Simulation summary

## CsLiSnN2 (P-4m2)
PBEsol results
cell parameter a: 3.743 angstrom
unit-cell parameter c: 6.778 angstrom
density: 5.010 g/cm3
mean NN distance: 2.299 angstrom

## rhombohedral MgLu4Pd2Zn (R-3m, No. 166), (0001) plane strained biaxially by -1.2%
PBE results
cell parameter a: 4.897 angstrom
unit-cell parameter c: 24.62 angstrom
density: 9.764 g/cm3
mean NN distance: 2.960 angstrom
shortest Mg nearest-neighbour distance: 3.052 angstrom
maximum first-shell bond length around magnesium: 3.408 angstrom